[PBE0-D3(BJ)/SMD//B3LYP-D4] breaking of the silicon–silicon bond in SiH2F-SiH3 (a molecular model of silicon) by the F⁻ anion with the NH4⁺ cation in water, 3 extra explicit H2O, [preassociated etchant] = 1 M, associative mechanism (remark: this method missed its lab check; the change with temperature is unreliable): log₁₀(k_TST/s⁻¹) per bond (80 °C, [preassociated etchant] = 1 M) = 1.5
[RPBE-D3(0) on r2SCAN+rVV10 geometries] one HF molecule on free-standing monolayer h-BN with a pyrene-shaped 16-atom pore (four fused rings) whose 10 edge atoms are each terminated by one H, the relaxed defect's faces differ, one named the top side (remark: r2SCAN+rVV10 missed its lab check on the few such cases measured): adsorption energy (in its physisorption well on the way out below, negative if bound) = -0.314 eV, adsorption energy (in its physisorption well on the upper side on the way in, negative if bound) = -0.266 eV
[HSE06 on r2SCAN geometries] amorphous In-Ga-Zn-O (In:Ga:Zn = 1:4:1), O atom (bonded to 1 In and 2 Ga at 1.82 to 2.12 Å), quenched sample no. 3, free of defects (remark: such values missed their lab check; a learned potential made the glass): C_Q (e²qQ/h) of ¹⁷O = 5.31 MHz
[r2SCAN ΔSCF] amorphous Ga-Zn mixed oxide with a molar Ga-to-Zn ratio of 2:1, O atom (neighbours Ga at 1.83 Å (which has 4 O), Ga at 1.85 Å (4 O), Zn at 1.96 Å (4 O)), quenched sample no. 8, free of defects (remark: not checked against measurements; a learned potential made the glass): O 1s BE shift vs. mean O BE of the defect-free film = 0.13 eV
[DFT-HSE06] AlN, C_{N}-Ge_{Al} pair, charge +1, spin 1/2, about Cs symmetry, nucleus: Ge with 3 N at 1.88 to 1.89 Å and 1 C at 1.89 Å, part of the defect, 1.89 Å from the atom with the most spin: ⁷³Ge quadrupolar coupling constant = 38.4 MHz, asymmetry parameter η = 0.17, Voronoi spin population of the atom = -0.001 electrons, integrated s spin density inside the atomic PAW sphere = -0.005 electrons, PAW-sphere p spin population of the atom = -0.011 electrons, N_d↑ − N_d↓ in the atom's PAW sphere = 0.008 electrons
[ωB97M(2) with measured sublimation enthalpies] the reaction WCl5(g) + 5/6 B2H6(g) → W(s) + 5/3 BCl3(g) + 5/2 H2(g) (remark: the same calculation in ωB97M-V missed its lab check): ΔH_rxn(298 K) = -2.11 eV
[DLPNO-CCSD(T)/CBS//B3LYP-D4 plus ωB97M-V/SMD solvation] H3PO4-assisted hydrolysis of the Si–N bond in the silicon nitride cluster model Si(OH)3-NH2 in aqueous solution, microsolvated by 3 extra waters, 1 mol/L etchant, associative route (remark: this method missed its lab check; the change with temperature is unreliable; another of the molecules may react from a side branch more easily; ωB97M-V's Si-N barriers are far below those from measured etch rates): log10 of the Eyring rate constant per bond (s⁻¹) at 80 °C and 1 M etchant = 6.9
[r2SCAN on HSE06 geometries] m-HfO2, F_{O}-Ti_{Hf} pair, charge 0, spin 1/2, on the O site with 3 Hf at a mean 2.08 Å, about C1 symmetry, nucleus: F with 2 Hf at 2.12 to 2.24 Å and 1 Ti at 2.21 Å, part of the defect, 2.21 Å from the atom with the most spin (remark: in a test radical the isotropic part was over 25% off the all-electron value): isotropic part of the fluorine-19 hyperfine coupling = 14.7 MHz, ¹⁹F axial hyperfine parameter (A∥ − a_iso)/2 = 12.8 MHz
[ωB97X-D3(BJ)] product complex (PC) for the ligand exchange WH3Cl3(g) + SiH4(g) → WH4Cl2(g) + SiH3Cl(g), singlet state: d(Si–Cl) for the bond formed by the reaction = 2.09 Å, MBO(Si–Cl) for the bond formed during the reaction = 0.96
[DFT-r2SCAN] CoSi in P2_13, freestanding 0.66-nm-thick (100)-oriented thin film, 12 atomic layers thick, Co/Si termination on both sides, each cut 0.87 Å above the adjacent Co/Si layer, ordered Cl adsorption on the top side at a coverage of 5.2 atoms/nm² (remark: this method missed its lab check on elements' work functions; magnetic here, unlike the bulk, perhaps spuriously): mean work function φ (upper and lower surfaces) = 4.71 eV
[DFT-HSE06] diamond (C), substitutional vanadium, charge 0, spin 1/2, about D2d symmetry, nucleus: C with 4 C at 1.50 to 1.56 Å, 2.58 Å from the atom with the most spin, mean of 8 alike: A_iso(¹³C) = 22.4 MHz, dipolar ¹³C hyperfine coupling constant T (A∥ = a_iso + 2T) = 1.84 MHz, Voronoi spin population of the atom = 0.012 electrons, integrated s spin density inside the atomic PAW sphere = 0.003 electrons, PAW-sphere p spin population of the atom = 0.007 electrons
[r2SCAN+rVV10] H-terminated Ge(100)-(2×1) (one H per dimer atom), gain peak (mostly the N-C stretch of CH2 bonded to C and N; the higher in wavenumber of 2 such) in the infrared difference spectrum (after less before, reacting groups only, field normal to the surface, 20 cm-1 line width) of the step Ge-H* + Hf(NEtMe)4 → Ge-Hf(NEtMe)3* + HNEtMe, A_cell = 1.3 nm² (remark: the product may have lower forms): harmonic frequency ω = 1266 cm^-1
[HISS] In dangling bond (backed by two As and two O) near the Al2O3/In-terminated InAs(001) interface, 1.0 Å into the InAs from interface 1, the upper cation-terminated (001) face of InAs against Al2O3, total charge +1, reaction: In-H + H in a bond of the channel → bare In + H2 (remark: one path at one site in one model; the bonds that change differ from those named; not checked against measurements): activation energy of the forward reaction = 0.82 eV, back-reaction barrier, E_b,rev = 1.73 eV, reaction energy = -0.91 eV
[DFT-r2SCAN] F-doped amorphous In-Zn-O (one F_O, In:Zn = 1:3) (remark: a learned potential made the glass; not checked against measurements; some sites trap no further electrons; some of its traps are shallow in r2SCAN, and may ionise in a larger cell): σ[ε(+1/-1)], site-to-site = 0.38 eV
[r2SCAN+rVV10 with HSE06 band edges] 2H-MoSe2, Gd_{Mo} (remark: a charge may not be stable; this method missed its lab check; 4f levels left out): (2-/3-) defect level above the top of the valence band = 1.25 eV, (2-/3-) defect level below the bottom of the conduction band = 0.14 eV
[B2GP-PLYP-D3(BJ)//ωB97X-D3(BJ)] gaseous NbF5(NHMe2), name: (dimethylamine)pentafluoroniobium (remark: not checked against measurements): vertical ionization potential = 11.62 eV, adiabatic ionization energy (cation is a weakly bound complex of fragments) = 9.14 eV, vertical EA = 0.50 eV, electron affinity (adiabatic) = 1.31 eV, negative-ion vertical detachment energy = 1.92 eV